Calculated properties

crystal; space group; case; functional; remark; result
wurtzite-stannite Cu2HgSe4Si; -; cobalt-for-copper substitution, substitution level 1/8; GGA-PBEsol; -; "total magnetic moment per cell 2.074 Bohr magnetons; largest local spin magnetic moment μ_spin 1.663 Bohr magnetons"
KNbO9Rb2Ta2; P3m1; -; r²SCAN; -; "relative permittivity ε_r (electronic contribution, averaged over directions) 4.838; direction-averaged n(0) 2.200; n_e − n_o -0.065"
Cu4GaP10; R3m; neutral copper vacancy defect (4-fold site), 30-atom cell, μ_i = μ_i(pure element); r²SCAN+SOC; doubtful: it includes the strain energy of another functional's geometry; defect formation energy 2.07 eV
RbCdInCl6; P312; neutral Cl interstitial, 27-atom cell; DD-RSH-CAM; -; "calculated max. energy gap near E_F 5.181 eV; calculated gap between the highest occupied and lowest unoccupied levels 5.181 eV; total magnetic moment per cell 1 Bohr magnetons; largest local spin magnetic moment μ_spin 0.612 Bohr magnetons"
MgHgSe2; Pna21; (100) surface, 14.8 Å film; r²SCAN; -; surface formation energy 0.31 J m-2
AlAuNb; P6_3/mmc; neutral niobium vacancy defect, calculated in a cell of 36 atoms; r²SCAN; -; "average outward relaxation of the first-neighbor shell around the defect -0.041 Å; largest host-atom relaxation distance 0.185 Å"
ordered Cs0.5K0.5Au; P4/mmm; -; MS2; -; ΔE_mix vs. Pm-3m CsAu and Pm-3m KAu 25.23 meV/atom
HfPtNiIn; -; (110) film, about 9 Å thick, with Ga for the outermost In; HSE; -; N(E) within ~0.2 eV of E_F 0.470 states/eV per atom
Al2Se3 (dialuminum triselenide); -; (110) film, thickness of about 7 Å, with substitution of the outermost Se by Te; GGA-PBEsol; -; calculated energy band gap 1.78 eV
Cu2SiS3; Fdd2; (010) surface, 11.0 Å film; HSE12s; -; ionization potential 6.21 eV
Ti3V2Al; Cmmm; -; PET-MAD-S 1.6 (machine-learned potential); doubtful: it relaxed to a cell whose proportions differ from the given one's by over 8%; formation energy per atom -0.09 eV atom⁻¹
TlI3 (thallous triiodide); Pnma; (010) slab, 6.2 Å thin film; SevenNet-l3i5 (machine-learned potential); -; surface formation energy 0.02 J m-2
Mg2Y2Cu; Ibam; -; r²SCAN; -; volume per atom 24.2 Å^3/atom
ClMoO5PRb; P4/nmm; (100) slab, 6.5 Å thin film; r²SCAN; -; surface formation energy 0.21 J m-2
CoNiSi2Ti2; Pmc2_1; (010) slab, 6.9 Å thin film; r²SCAN+rVV10; -; calculated energy band gap 0.00 eV
C2Nb5; C2/c; -; PET-OMAD-S (machine-learned potential); -; volume per atom 14.5 Å^3/atom
C3N4Ti8; C2/m; neutral titanium vacancy defect (next to 3 C and 2 N), 30-atom cell, μ_i = μ_i(pure element); r²SCAN; -; defect formation energy 5.40 eV
zinc-blende BeSe; F-43m; -; HSE; -; volume per atom 17.0 Å^3/atom
BaCaSr4; P4/mmm; (101) slab, 13.3 Å thin film; HSE; -; calculated energy band gap 0.00 eV
ordered Mg0.5Hg0.5S; Cm; gold-for-magnesium substitution (site 2 of 2), substitution level 1/8; DFT-LDA; doubtful: it includes the strain energy of another functional's geometry; substitution energy E_sub 4.27 eV
CoFeNi3; R3m; (11-20) slab, 8.6 Å thin film; r²SCAN; -; WF 4.31 eV
FeNi5; Cmmm; (010) surface, 20.8 Å film; MEAM (force field); -; surface formation energy 1.96 J m-2
ordered Hf2CSi0.5Ge0.5; P-6m2; neutral silicon vacancy defect, calculated in a cell of 32 atoms; HLE17; -; N(E) within ~0.4 eV of E_F 0.418 states/eV per atom
Al2Ni; C2/m; (100) slab, 6.4 Å thin film; r²SCAN; -; surface formation energy 1.15 J m-2